First-principles data

compound & space group & case & method & remark & result \\
\hline
wurtzite AlN with Sc on 25% of the cation sites, with the dopants filling whole columns along c & - & stress-free, Al36Sc12N48 cell, single domain & DFT-PBEsol & - & piezoelectric constant d33 16.1 pm/V; piezoelectric constant d31 -6.0 pm/V; piezoelectric constant d15 -2.9 pm/V; piezoelectric constant d33,f of a clamped film (along c) 9.72 pm/V \\
gaseous Rh(CO)⁺ & - & cation of: carbonylrhodium & ωB97M-V//ωB97X-D3(BJ) & - & ground-state spin multiplicity 3 \\
cubic ruthenium aluminide (RuAl) & #221 & (111) biaxial tension, equal in-plane strains, zero out-of-plane normal stress & DFT-r2SCAN & not checked against measurements; run without spin, though a magnetic state lies lower at the highest stress; approximate; only a few wavevectors were tested & true stress at the first instability (by a soft phonon) 27.8 GPa; engineering biaxial strain at the first instability 8.6 % \\
V_O near the a-SiO2/a-InGaZnO4 interface, model 2 & - & 3.2 angstroms inside the InGaZnO4 (amorphous) from interface 1 & HISS & one site in one model; a metastable level in HSE06; the glass itself may hold the carrier; a nearby site is lower; a lower state of another sort isn't counted; a lower structure may be missing; the same calculation in HSE06 missed its lab check & transition level above valence band of amorphous InGaZnO4 (+2/+1) 2.82 eV \\
Bi_Ga in free-standing monolayer GaS & - & - & DFT-HSE06 & a lower bound, as the guest's own compounds aren't counted; not checked against measurements & formation energy when neutral (Ga-rich, with Bi from solid Bi) 2.71 eV; formation energy when neutral (S-rich, with Bi from solid Bi) 1.16 eV \\
reaction Rh(acac)(CO)2(g) → Rh(s) + 3/2 C2H2(g) + 4 CO(g) + 2 H2(g) & - & acac: acetylacetonate & ωB97M(2) with measured sublimation enthalpies & the same calculation in ωB97M-V missed its lab check & reaction enthalpy at 298 K 6.01 eV \\
an isolated pair of neutral Rb and Ba atoms & - & lowest electronic state found, head-on collision, by centre-of-mass energy & scalar-relativistic Hartree-Fock & not checked against measurements & distance of closest approach (at 1 eV) 3.284 Å; distance of closest approach (at 3 eV) 2.648 Å; distance of closest approach (at 10 eV) 2.119 Å; distance of closest approach (at 30 eV) 1.707 Å; distance of closest approach (at 100 eV) 1.308 Å; distance of closest approach (at 300 eV) 0.980 Å \\
gaseous BF3(NH3) & - & name: amminetrifluoroboron & binary-encounter-Bethe (BEB) theory on Hartree-Fock orbitals with an ωB97M-V threshold & not checked against measurements; its ionization threshold is unsure & peak total electron-impact ionization cross section 6.95 Å²; electron energy at the peak of the ionization cross section 112 eV \\